Calculations on V-doped 3C-SiC (F-43m) with 3.12% of the C sites substituted (1.5×10²¹ cm⁻³) (periodically repeated neutral impurity with 3m point symmetry, at the pure host's r2SCAN lattice constants, SOC not included) with LAK on r²SCAN geometries (remark: not checked against measurements; one dopant per cell can't show mixed charge states) yield a number of mobile carriers per dopant in the bands of the host of 0.00.
Calculations on the reaction HF(g) → HF(surface, split or whole) on AlN(0001):F (3 F per 4 top Al) + 4.0 HF nm⁻² (A = 1.00 nm² per surface cell) with HSE06//r²SCAN+rVV10 (remark: not checked against measurements; a rebuilt layer, which a real surface needn't reach; the polar slab has an unscreened field) yield a mean energy of reaction for building up this coverage from zero of -2.05 eV and an average reaction energy from 2.0 per nm² to this coverage of -2.27 eV.